First-principles data

formula	symmetry	case	theory	remark	result
amorphous SiO<sub>2</sub> after drying, with 1.4 free OH/nm² and exposed, strained Si centers	-	N atom (bonded to 2 C and Hf; one of 2 alike) of intact adsorbed Hf(NEtMe)4, coverage 0.69 per nm²	HSE06 ΔSCF on r2SCAN+rVV10 geometries	not checked against measurements; one small patch, and a learned potential made the glass; the surface is metastable, as it has a lower form; at best metastable, as a reacted form is lower	ΔBE(N 1s) relative to N bonded to 2 C and 1 Hf in Hf(NEtMe)4(g) 0.31 eV
β-Si3N4(0001) with 6.0 NH2 and 6.0 NH per nm²	-	N atom (in C4H14N3Ti; bonded to 2 C and Ti; accepting an H bond from N; one of 2 alike) of the adsorbed product of the step N-Ti(NMe2)3* + NH3 → N-Ti(NH2)(NMe2)2* + HNMe2 (earlier: Ti(NMe2)4 binds at N-H and loses NMe2 as HNMe2), coverage 0.67 per nm²	PBEsol ΔSCF on r2SCAN+rVV10 geometries	not checked against measurements; the product may have lower forms	ΔBE(N 1s) vs. N bonded to 2 C and Ti in Ti(NMe2)4(g) -0.82 eV
bare Ru(0001)	-	N atom (bonded to 2 C and Hf, and to Ru of the surface; one of 3 alike) of intact adsorbed HfCp(NMe2)3, coverage 0.99 per nm²	PBEsol ΔSCF on r2SCAN+rVV10 geometries	not checked against measurements	E<sub>B</sub>(N 1s) + Φ(adsorbate-free surface) − E<sub>B</sub>(N 1s, N bonded to 2 C and Hf in gas-phase HfCp(NMe2)3) 1.12 eV
wurtzite AlN	P63mc	Ti on Al's site, charge +1, atom: N with 3 Al at 1.91 to 1.93 Å and 1 Ti at 1.92 Å, 1.9 Å from the defect	HSE06 ΔSCF on r2SCAN geometries	such values missed their lab check	N 1s XPS chemical shift relative to the defect-free host 0.77 eV
bare TiN(100) surface	-	N atom (in C3H8N; bonded to 2 C, and to Ti of the surface) of the adsorbed product of the step Hf(NEtMe)4 → Hf(NEtMe)3* + NEtMe*, coverage 0.86 per nm²	PBEsol ΔSCF on r2SCAN+rVV10 geometries	not checked against measurements; the product may have lower forms; the hole is probably overscreened in this small cell	core-level N 1s binding-energy shift (relative to N bonded to 2 C and Hf in gaseous Hf(NEtMe)4, after adding the adsorbate-free surface's work function) -2.00 eV
hydroxylated monoclinic HfO2(-111), with 2.3 terminal OH and 2.3 bridging OH per nm²	-	N atom (bonded to 2 C and Si, and to Hf of the surface) of intact adsorbed SiH(NMe2)3, coverage 0.76 per nm²	HSE06 ΔSCF on r2SCAN+rVV10 geometries	not checked against measurements	N 1s binding energy shift with respect to N bound to 2 C and one Si in gaseous tris(dimethylamino)silane 0.37 eV
diamond cubic Si	Fd-3m	Ge on Si's site next to N on Si's site, charge +1, atom: N with 3 Si at 1.97 Å and 1 Ge at 2.34 Å, part of the defect	HSE06 ΔSCF on r2SCAN geometries	such values missed their lab check; one k-point can split like atoms by about 0.3 eV	N 1s binding energy minus that of nitrogen substituting for silicon in charge state -1 1.88 eV
α-alumina	-	complex formed by hydrogen at an interstitial site and substitutional nitrogen on the oxygen site, charge 0, atom: N with 1 H at 1.02 Å and 4 Al at 1.88 to 2.03 Å, part of the defect	HSE06 ΔSCF on r2SCAN geometries	such values missed their lab check	N 1s binding energy minus that of nitrogen substituting for oxygen in charge state -1 2.70 eV
wurtzite gallium nitride	-	complex formed by a gallium interstitial and substitutional phosphorus on the nitrogen site, charge +1, atom: N with 5 Ga at 1.99 to 2.18 Å, 2.2 Å from the defect	r2SCAN ΔSCF	such values missed their lab check	N 1s XPS chemical shift relative to the defect-free host 0.70 eV; initial-state contribution to the N 1s core-level shift relative to the perfect crystal 1.02 eV; final-state relaxation contribution to the N 1s BE shift from the perfect-lattice value -0.32 eV